Calculated properties

r2SCAN gives Mg4Rh2CuAu (R-3m) a L* value of 79, a CIE 1976 a* coordinate of 8, a CIELAB yellow-blue coordinate b* of 2 and a CIELAB chroma of 8.

r2SCAN gives Ba6Au2P (Pnnm) a Fermi-level DOS projected onto Ba 5d orbitals (per eV per Ba atom) of 0.80, a Fermi-level DOS projected onto Au 5d orbitals (per eV per Au atom) of 0.021 and a Fermi-level DOS projected onto P 3p orbitals (per eV per P atom) of 0.30.

r2SCAN gives Sc4NiGa12 (Im-3m) a volume of 16.5 Å³/atom.

r2SCAN predicts that KPuO2(NO3)3 (C2/c) has a volume magnetization μ_0M of 0.10 T.